fourfold vacancy beside Y in polar HfO2 at Δμ(O) = −4.5 eV | Our DFT code (r2SCAN, Freysoldt) | depth of the first electron: 2.10 eV | correlation energy U: 0.461 eV | binding energy: 0.695 eV
fourfold-coordinated vacancy adjacent to Nb and Mg in Y₂O₃ at Δμ(O) = −2 eV | VASP (PBEsol, Makov-Payne) | depth of the first electron: 2.11 eV | relaxation energy of the first electron: 1.02 eV | correlation energy U: 0.530 eV | binding energy: 0.848 eV